DFT results

| formula | space group | case | functional | result |
|---|---|---|---|---|
| Ag2S (silver sulfide) | Cmcm, no. 63 | +1.5% uniaxial strain along [100] | DFT (PBEsol) | longest distance from Ag to its first shell of neighbours 2.644 Å; mean transverse strain -1.135 % |
| Au3Ag3Sn2 | Pmm2, no. 25 | +0.8% uniaxial strain along [010] | DFT (PBEsol) | longest distance from Ag to its first shell of neighbours 3.068 Å; mean transverse strain -0.280 % |
| Ag3In3Bi2 | Pm, no. 6 | at 1.5 GPa | DFT (r2SCAN) | longest distance from Ag to its first shell of neighbours 3.426 Å; change in volume -3.481 % |
| AgInSTe | I212121, no. 24 | -2.25% uniaxial strain along [010] | DFT (PBEsol) | longest distance from Ag to its first shell of neighbours 2.756 Å; mean transverse strain 1.017 % |
| Ag6SnSb | Pmm2, no. 25 | +3% biaxial strain in the (001) plane | DFT (PBEsol) | longest distance from Ag to its first shell of neighbours 3.117 Å; strain normal to the (001) plane -3.526 % |
| Ag5AuIn2 | C222, no. 21 | - | DFT (PBEsol) | longest distance from Ag to its first shell of neighbours 2.949 Å |
| W3Ag | P2/m, no. 10 | -3% uniaxial strain along [010] | DFT (PBE) | longest distance from Ag to its first shell of neighbours 3.413 Å; mean transverse strain 1.483 % |
| AgIn4AuSn4 | C2 | +0.8% biaxial strain in the (010) plane | DFT (PBEsol) | longest distance from Ag to its first shell of neighbours 2.882 Å; strain normal to the (010) plane -0.884 % |
| CoAu2Ag | Pmm2 | - | DFT (PBE) | longest distance from Ag to its first shell of neighbours 2.944 Å |
| AgCu5Sn2 | Pm, no. 6 | -0.75% uniaxial strain along [100] | DFT-LDA | longest distance from Ag to its first shell of neighbours 2.896 Å; mean transverse strain 0.295 % |
| Nb2Co2CuAg | Pmma | - | DFT (PBEsol) | longest distance from Ag to its first shell of neighbours 2.508 Å |
| Co5AgCu2 | Pm | -0.8% biaxial strain in the (100) plane | DFT (PBE) | longest distance from Ag to its first shell of neighbours 2.625 Å; strain normal to the (100) plane 0.786 % |
| Ag3In3Sn2 | Pmm2, no. 25 | at 2 GPa | DFT (r2SCAN) | longest distance from Ag to its first shell of neighbours 3.295 Å; change in volume -3.451 % |
| Ag5Ti2F13 | C2/m, no. 12 | +1% biaxial strain in the (001) plane | DFT (PBEsol) | longest distance from Ag to its first shell of neighbours 2.684 Å; strain normal to the (001) plane -1.280 % |
| Ag2AsO3F | C2/c, no. 15 | -4.5% uniaxial strain along [100] | DFT (PBEsol) | longest distance from Ag to its first shell of neighbours 2.811 Å; mean transverse strain 2.594 % |
| Ag3In3SnSb | Pmm2, no. 25 | -1.2% uniaxial strain along [010] | DFT (PBEsol) | longest distance from Ag to its first shell of neighbours 3.163 Å; mean transverse strain 0.483 % |